ordered ZnSe0.5Te0.5 (space group No. 156) was studied in PET-MAD-S 1.6 (machine-learned potential), where its ΔEf equals -0.70 eV/atom.
Within DFT (PBE), Cu2GeMgTe4 (space group No. 82) is found to have a ΔEf of -0.27 eV/atom.
Within DFT-LDA, Mn3S2Se (space group I-4m2) (remark: not the ground state; doubtful: it includes the strain energy of another functional's geometry) is found to have a ΔEf of -0.32 eV/atom.
Within DFT (PBE), PbGe3 (space group R3m) is found to have a ΔEf of 0.17 eV/atom.